First-principles data

We ran ωB97M-V/SMD//B3LYP-D4 on the aqueous cleavage of the Si-C bond of Si(OH)3-CH2SiH3 (a cluster model of SiC or SiCO) by HF with H3O⁺ (3 further explicit H2O molecules, [etchant] 1 M, preassociated, dissociative path) (remark: this method missed its lab check) and found that its Gibbs free energy of the reactant complex relative to the separated reactants at 25 °C is 20.6 kJ/mol.
We ran r2SCAN-D4/SMD//B3LYP-D4 on the aqueous oxidation of the Si-B bond of SiF3-BH3⁻ (a cluster model of boron-doped silicon) by peracetic acid (3 more waters included explicitly, 1 mol dm⁻³ etchant, oxidation proceeds stepwise) (remark: this method missed its lab check) and found that its Gibbs free energy of the reactant complex relative to the separated reactants at 25 °C is 23.4 kJ/mol, its Gibbs free energy change for forming the intermediate adduct from the separated reactants at 25 °C is 79.2 kJ/mol, its Gibbs free energy of TS2 (B–O bond formation, Si–B and O–O bond cleavage, H transfer) relative to the separated reactants at 25 °C is 69.6 kJ/mol and its ΔG of the product complex vs. separated reactants (25 °C) is -427.3 kJ/mol.
When the aqueous cleavage of the Si-C bond of SiF3-C≡CH (a cluster model of a low-k film, as made or after a plasma) by water (associative route in pure H₂O, 3 explicit waters in addition to the reactants) is calculated with PBE0-D3(BJ)/SMD//B3LYP-D4 (remark: this method missed its lab check), the Gibbs free energy of the reactant complex relative to the separated reactants at 25 °C is 20.5 kJ/mol, the Gibbs free energy at 25 °C of adduct intermediate Int1 referenced to the infinitely separated reactants is 3.0 kJ/mol, the G_rel of intermediate 2 (adduct, 25 °C, reference: reactants at infinite separation) is -3.1 kJ/mol, the Gibbs energy of the third transition state relative to the separated reactants (Si-C breaks and 2 H transfers, 25 °C) is 70.2 kJ/mol and the ΔG of the product complex vs. separated reactants (25 °C) is -42.8 kJ/mol.
When the aqueous cleavage of the Si-N bond of SiCl(OH)2-NHSiH3 (a cluster model of nitride with leftover Cl) by water (helped by NH3) (associative attack at 1 molar etchant, with 3 more water molecules included explicitly) is calculated with PBE0-D3(BJ)/SMD//B3LYP-D4 (remark: this method missed its lab check), the Gibbs free energy of the reactant complex relative to the separated reactants at 25 °C is 4.0 kJ/mol, the Gibbs activation energy ΔG‡ of TS1 measured from the separate reactants (2 H transfers with formation of the Si-O bond, 25 °C) is 43.1 kJ/mol, the Gibbs free energy at 25 °C of adduct intermediate Int1 referenced to the infinitely separated reactants is 7.1 kJ/mol, the ΔG of TS2 vs. separated reactants (H transfer, 25 °C) is 58.0 kJ/mol, the G_rel of intermediate 2 (adduct, 25 °C, reference: reactants at infinite separation) is -4.7 kJ/mol and the relative Gibbs energy of TS3 (Si-N scission and H transfer, 25 °C, separated reactants = 0) is 16.0 kJ/mol.
We ran ωB97M-V/C-PCM//B3LYP-D4 on Si–N bond scission by NH4⁺/HF2⁻ in water for the Si(NHSiH3)2(NH2)-NH2 cluster model of silicon nitride (3 more waters included explicitly, 1 mol dm⁻³ etchant with its components already associated, proceeds associatively) (remark: this method missed its lab check) and found that its Gibbs free energy of the reactant complex relative to the separated reactants at 25 °C is 21.1 kJ/mol, its free energy of the Si–F bond-forming transition state TS1 relative to the isolated reactants at 25 °C is 41.5 kJ/mol, its Gibbs free energy change for forming the intermediate adduct from the separated reactants at 25 °C is -16.1 kJ/mol, its ΔG_TS2 relative to the free reactants (Si-N breaking, T = 25 °C) is -2.8 kJ/mol and its ΔG of the product complex vs. separated reactants (25 °C) is -74.4 kJ/mol.
We ran ωB97M-V/SMD//B3LYP-D4 on the cleavage of the Si–O bond in the Ti silicate model cluster Si(OH)3-OTi(OH)3 by aqueous H3PO4 (associative attack at 1 molar etchant, with 3 more water molecules included explicitly) (remark: this method missed its lab check; includes the metal's uptake of water; the metal may hold too few waters; forms with a further bridge, which can be much lower, were left out) and found that its Gibbs free energy of the reactant complex relative to the separated reactants at 25 °C is -20.8 kJ/mol, its free energy of the Si–O bond-forming transition state TS1 relative to the isolated reactants at 25 °C is 17.1 kJ/mol, its Gibbs free energy change for forming the intermediate adduct from the separated reactants at 25 °C is 13.3 kJ/mol, its ΔG_TS2 relative to the free reactants (Si-O breaking, T = 25 °C) is 37.9 kJ/mol and its ΔG of the product complex vs. separated reactants (25 °C) is 0.4 kJ/mol.
When the wet-etch step in which aqueous OH⁻ breaks the Mo-O bond of the MoO3 cluster model MoO2(OH)-OMoO2OH (microsolvated by 3 additional H2O, c(etchant) = 1 mol/L, bond hydrolysis) is calculated with ωB97M-V/C-PCM//B3LYP-D4 (remark: this method missed its lab check; includes the metal's uptake of water; the metal may hold too few waters; forms with a further bridge, which can be much lower, were left out), the Gibbs free energy of the reactant complex relative to the separated reactants at 25 °C is -130.9 kJ/mol.
When the reaction of HF2⁻ with Ge(OGeH3)(GeH3)2-GeH3 in water breaking the Ge-Ge bond (cluster model of Ge under native GeOx) (adduct-free direct pathway, 1 M etchant, 3 added explicit waters) is calculated with r2SCAN-D4/SMD//B3LYP-D4 (remark: this method missed its lab check), the Gibbs free energy of the reactant complex relative to the separated reactants at 25 °C is 20.4 kJ/mol, the free energy of TS1 (forming Ge-F, breaking Ge-Ge) relative to isolated reactants at 25 °C is 119.2 kJ/mol, the relative Gibbs energy ΔG of the intermediate (bond cleaved, incoming group bound to the central atom, 25 °C, separated reactants as zero) is 107.9 kJ/mol, the ΔG of TS2 vs. separated reactants (H transfer, 25 °C) is 113.7 kJ/mol and the ΔG of the product complex vs. separated reactants (25 °C) is 17.7 kJ/mol.
We ran PBE0-D3(BJ)/SMD//B3LYP-D4 on aqueous In-As scission with HF as the etching species (In(OH)2(H2O)-AsH2 cluster for InAs) (plus 2 explicit H2O, etchant conc. 1 M, route beginning with attachment of the incoming group to the metal) (remark: this method missed its lab check; includes the metal's uptake of water; the metal may hold too few waters) and found that its Gibbs free energy of the reactant complex relative to the separated reactants at 25 °C is -15.4 kJ/mol, its free energy of the In–F bond-forming transition state TS1 relative to the isolated reactants at 25 °C is 3.0 kJ/mol, its ΔG(INT1) at 25 °C relative to separated reactants (scissile bond intact, incoming non-water ligand coordinated to the metal) is -37.9 kJ/mol, its free energy of the second transition state (2 hydrogen transfers) with respect to the isolated reactants at 25 °C is 56.0 kJ/mol, its relative Gibbs energy ΔG of INT2 (bond uncleaved, incoming non-water group bound to the metal, 25 °C, separated reactants as zero) is 32.7 kJ/mol and its free energy of the third transition state (In-As bond breaking) with respect to the isolated reactants at 25 °C is 40.4 kJ/mol.
We ran PBE0-D3(BJ)/SMD//B3LYP-D4 on the aqueous oxidation of the Si-Si bond of SiF2-Si on an edge of a ten-atom cage cut from silicon and capped with H, as on a (100) face (a cluster model of silicon) by H2O2 with NH3 (3 further explicit waters, etchant at 1 mol/L, its parts already together, multistep oxidation) (remark: this method missed its lab check) and found that its Gibbs free energy of the reactant complex relative to the separated reactants at 25 °C is 40.3 kJ/mol, its Gibbs activation energy ΔG‡ of TS1 measured from the separate reactants (2 H transfers with formation of the Si-O bond, 25 °C) is 31.5 kJ/mol, its Gibbs free energy change for forming the intermediate adduct from the separated reactants at 25 °C is -2.0 kJ/mol, its Gibbs free energy of TS2 (Si–O bond formation, Si–Si and O–O bond cleavage) relative to the separated reactants at 25 °C is 0.3 kJ/mol and its ΔG of the product complex vs. separated reactants (25 °C) is -507.0 kJ/mol.
We ran ωB97M-V/C-PCM//B3LYP-D4 on the oxidation of the Si-H bond of Si(OH)-H on an edge of an H-saturated ten-atom Si cage, a cluster model of the (100) silicon face, by H2O2 in aqueous HF (3 more explicit waters, c(etchant) = 1 mol/L, etchant preassembled, oxidation in multiple steps) (remark: this method missed its lab check) and found that its Gibbs free energy of the reactant complex relative to the separated reactants at 25 °C is 26.1 kJ/mol, its Gibbs activation energy ΔG‡ of TS1 measured from the separate reactants (2 H transfers with formation of the Si-O bond, 25 °C) is 79.3 kJ/mol, its Gibbs free energy change for forming the intermediate adduct from the separated reactants at 25 °C is 69.3 kJ/mol, its ΔG of TS2 relative to the separated reactants (H–O formation, Si–H and O–O cleavage, 2 H transfers, 25 °C) is 114.2 kJ/mol and its ΔG of the product complex vs. separated reactants (25 °C) is -423.9 kJ/mol.
When H3O⁺-assisted cleavage of the Si–O bond by H3PO4 in water for the Si(OSiH3)2(OH)-OH cluster model of SiO2 (3 more waters included explicitly, 1 mol dm⁻³ etchant with its components already associated, proceeds associatively) is calculated with ωB97M-V/C-PCM//B3LYP-D4 (remark: this method missed its lab check), the Gibbs free energy of the reactant complex relative to the separated reactants at 25 °C is 41.5 kJ/mol, the free energy of the Si–O bond-forming transition state TS1 relative to the isolated reactants at 25 °C is 65.5 kJ/mol, the Gibbs free energy at 25 °C of adduct intermediate Int1 referenced to the infinitely separated reactants is 49.9 kJ/mol, the G_rel of intermediate 2 (adduct, 25 °C, reference: reactants at infinite separation) is 66.5 kJ/mol, the ΔG_TS2 relative to the free reactants (Si-O breaking, T = 25 °C) is 66.5 kJ/mol and the ΔG of the product complex vs. separated reactants (25 °C) is 27.6 kJ/mol.